DFT results

Within AM05, In2BP3 (space group I-4m2) (-3.6% biaxial strain in the (001) plane) is found to have a total energy per atom referenced to zero strain of 22.44 meV/atom and an average of the two in-plane principal stresses (tension taken as positive) of -5.175 GPa.
Within PBEsol, Al4N3P (space group P-43m) (+2.25% biaxial strain in the (001) plane) is found to have a total energy per atom referenced to zero strain of 7.886 meV/atom and an average of the two in-plane principal stresses (tension taken as positive) of 4.449 GPa.
beta-cristobalite silica (space group I-42d, No. 122) (under uniaxial strain of -2% in the [110] direction) was studied in PBEsol, where its total energy per atom referenced to zero strain equals 1.248 meV/atom and its uniaxial normal stress (compression negative) equals -0.942 GPa.
Within r²SCAN, Cd2SeTe (space group P-4m2) (-2.25% uniaxial strain along [001]) is found to have a total energy per atom referenced to zero strain of 1.188 meV/atom and a uniaxial normal stress (compression negative) of -0.496 GPa.
Within r²SCAN+D3(BJ), Sb4S3SeTe2 (space group R3m) (+1.8% shear strain between [11-20] and [1-100]) is found to have a total energy per atom referenced to zero strain of 0.713 meV/atom and a τ of 0.459 GPa.
wurtzite aluminum phosphide ((0001)-plane biaxial strain: +1%) was studied in GFN1-xTB (tight binding), where its total energy per atom referenced to zero strain equals 2.032 meV/atom and its average of the two in-plane principal stresses (tension taken as positive) equals 1.448 GPa.
Within r²SCAN, CsKCd2SPo2 (space group Cm, No. 8) (+3.6% (001) biaxial strain, out-of-plane dimension fixed) is found to have a total energy per atom referenced to zero strain of 11.83 meV/atom and an average of the two in-plane principal stresses (tension taken as positive) of 1.274 GPa.
4H-silicon carbide (space group P63mc, No. 186) (+1% (10-10) biaxial strain, out-of-plane dimension fixed) was studied in PET-MAD-S 1.6 (machine-learned potential), where its total energy per atom referenced to zero strain equals 3.291 meV/atom and its average of the two in-plane principal stresses (tension taken as positive) equals 5.073 GPa.
Pb2Cd2S3Te (space group Pm, No. 6) (under uniaxial strain of +3% in the [010] direction) was studied in PBEsol, where its total energy per atom referenced to zero strain equals 2.747 meV/atom and its uniaxial normal stress (compression negative) equals 0.993 GPa.
BaMgAg2V2O8 (space group P-3, No. 147) (under uniaxial strain of +0.75% in the [1-100] direction) was studied in r²SCAN, where its total energy per atom referenced to zero strain equals 0.249 meV/atom and its uniaxial normal stress (compression negative) equals 0.780 GPa.
ZnS (space group P3m1) (+3.6% shear strain between [0001] and [1-100]) was studied in MACE-MPA-0 (machine-learned potential), where its total energy per atom referenced to zero strain equals 2.158 meV/atom and its τ equals 0.952 GPa.
Within r²SCAN, CaAuF5 (space group P-1) (-0.5% biaxial strain in the (001) plane) is found to have a total energy per atom referenced to zero strain of 0.170 meV/atom and an average of the two in-plane principal stresses (tension taken as positive) of -0.321 GPa.
Sr3PbSe4 (space group P4/mmm) (-1% biaxial strain in the (001) plane) was studied in r²SCAN, where its total energy per atom referenced to zero strain equals 2.367 meV/atom and its average of the two in-plane principal stresses (tension taken as positive) equals -1.278 GPa.
Within PET-MAD-S 1.6 (machine-learned potential), ScAl3N4 (space group P3m1) (-0.5% biaxial strain in the (0001) plane) is found to have a total energy per atom referenced to zero strain of 0.635 meV/atom and an average of the two in-plane principal stresses (tension taken as positive) of -1.808 GPa.
Within HSE06, Si7C (space group Amm2, No. 38) (+2.25% shear, axes [100] and [001]) is found to have a total energy per atom referenced to zero strain of 2.434 meV/atom and a τ of 1.992 GPa.
B1 aluminum nitride ((110)-plane biaxial strain: -2%) was studied in PBEsol, where its total energy per atom referenced to zero strain equals 14.94 meV/atom and its average of the two in-plane principal stresses (tension taken as positive) equals -14.76 GPa.
Within rVV10, Hf3PtSe8 (space group P-3m1) (-1.6% biaxial strain in the (0001) plane) is found to have a total energy per atom referenced to zero strain of 5.604 meV/atom and an average of the two in-plane principal stresses (tension taken as positive) of -2.298 GPa.
Sn3Si4C3 (space group R3m, No. 160) (+3% (0001) biaxial strain, out-of-plane dimension fixed) was studied in HISS (remark: doubtful), where its total energy per atom referenced to zero strain equals 22.89 meV/atom.
gamma′-tetracobalt nitride ((001)-plane biaxial strain: +2.4%) was studied in SevenNet-l3i5 (machine-learned potential), where its total energy per atom referenced to zero strain equals 8.378 meV/atom and its average of the two in-plane principal stresses (tension taken as positive) equals 5.712 GPa.
Within PET-OMAD-S (machine-learned potential), AlBN2 (space group Pmn21, No. 31) ((100)-plane biaxial strain: +2%) is found to have a total energy per atom referenced to zero strain of 12.02 meV/atom and an average of the two in-plane principal stresses (tension taken as positive) of 11.59 GPa.
γ-indium monoselenide (space group R3m, No. 160) (under uniaxial strain of -1% in the [1-100] direction) was studied in rVV10, where its total energy per atom referenced to zero strain equals 0.473 meV/atom and its uniaxial normal stress (compression negative) equals -0.493 GPa.
Within r²SCAN, hexagonal InGaO3 (+1.5% shear, axes [0001] and [11-20]) is found to have a total energy per atom referenced to zero strain of 0.822 meV/atom and a τ of 1.526 GPa.
BeCN2 (space group I-4m2, No. 119) ((001)-plane biaxial strain: +4.5%) was studied in optB86b-vdW, where its total energy per atom referenced to zero strain equals 19.85 meV/atom and its average of the two in-plane principal stresses (tension taken as positive) equals 7.075 GPa.
Within WC, the potassium magnesium antimonide KMg4Sb3 (space group R-3m, No. 166) ((0001)-plane biaxial strain: +3%) is found to have a total energy per atom referenced to zero strain of 13.12 meV/atom and an average of the two in-plane principal stresses (tension taken as positive) of 2.173 GPa.